Computed values

1. CaFePuO6 (P-31c, no. 163): r2SCAN+U cell volume per atom 13.5 Å³ per atom
2. NaSeF5 (Pnma, no. 62): r²SCAN cell volume per atom 14.6 Å³ per atom
3. ZrCu2Zn9 (I41/amd): r²SCAN cell volume per atom 14.2 Å³ per atom
4. Mn2Co2NiIrGa2 (P-4m2, no. 115): r²SCAN cell volume per atom 12.3 Å³ per atom
5. CuGa3 (P4/mmm, no. 123): r²SCAN cell volume per atom 15.5 Å³ per atom
6. Li2MnS2 (Ibam, no. 72): r²SCAN cell volume per atom 17.4 Å³ per atom
7. ScZrAu6 (Pmm2, no. 25): r²SCAN cell volume per atom 18.1 Å³ per atom
8. ScRh3B2 (P6/mmm, no. 191): r²SCAN cell volume per atom 12.6 Å³ per atom
9. Pd2Pt2In (C2/c, no. 15): r²SCAN cell volume per atom 15.9 Å³ per atom
10. La2RhCu3 (Pmm2, no. 25): r²SCAN cell volume per atom 20.9 Å³ per atom
11. ZrTa2NbB4 (Pmm2, no. 25): r²SCAN cell volume per atom 11.8 Å³ per atom
12. ordered ZnSnSb1.5As0.5 (C2, no. 5): r2SCAN+rVV10 cell volume per atom 29.4 Å³ per atom